Computed values

underdense amorphous InGaZnO4 of density 5.53 g/cm³, O atom (bonded to 1 Ga and 2 Zn; 3.51 Å from the defect) at interstitial H (charge +1; as a hydroxyl; nearest metals Ga at 2.3 Å, Zn at 2.6 Å, Zn at 2.9 Å, Zn at 3.6 Å and Zn at 3.6 Å) / r2SCAN (remark: not checked against measurements; a learned potential made the glass; includes a lasting rearrangement of the glass; without the cell's charged background, about 0.2 eV higher per unit of positive charge; with the core hole its sign may differ) / O 1s binding energy shift without final-state effects, relative to the O average in the defect-free film -0.33 eV / initial-state O 1s core-level binding energy shift relative to the same atom in the defect-free structure 0.28 eV